## Ca2O30Pb6Sn11 (space group R-3)
r2SCAN+rVV10 results
volume: 15.8 Å³/atom

## LiO6Rh2Sb (space group P312)
PBE results
volume: 13.0 Å³/atom